r2SCAN meta-GGA predicts that Mg3La (#225) has an electron-phonon resistivity at 300 K of 19.9 μΩ-cm. evGW0@r2SCAN predicts that MgSnO2 (#107) has a computed electronic band gap of 3.47 eV. DFT-LDA predicts that Ta2TiN3 (#190) (remark: doubtful: it includes the strain energy of another functional's geometry) has an E_f of -1.68 eV per atom. EAM (force field) predicts that Pd5Ag3 (#65) (-0.8% strain applied along the [010] axis) (remark: without LO-TO splitting) has an ω_max(Γ) of 202 cm⁻¹.